{"compound": "clean Si₀.₅Ge₀.₅(100)-p(2×2) surface with buckled dimers", "system": "one impact of a neutral 5 eV H atom, normal incidence, impact line 0.80 Å from a top Ge atom and 1.81 Å from another Ge atom 1.5 Å below the top, slab at 0 K", "method": "r²SCAN molecular dynamics", "remark": "not checked against measurements; one trajectory, not a mean", "polar exit angle θf of scattered H, measured from the normal [deg]": 67, "angle through which the reflected H projectile is deflected from its original direction [deg]": 113}